compound & symmetry & case & theory & remark & result \\
\hline
Cs2Zn2Cl3Br3 & P-6m2, #187 & +1.2% equibiaxial strain in (10-10) & PET-OMat-S (machine-learned potential) & - & average volume per atom 33 Å³ per atom \\
Ba2NiB6O12 & R-3 & - & PBE & doubtful: it includes the strain energy of another functional's geometry & enthalpy of formation -2.5 eV/atom \\